crystal  space group  functional  calculated band gap E_g [eV]  lab value
rhombohedral ScAsO3  R-3  vdW-DF-cx  2.7  -
rutile HfO2  P42/mnm  DD-RSH-CAM with spin-orbit coupling  6.9  HfO2 (monoclinic, P21/c): band gap 5.7 eV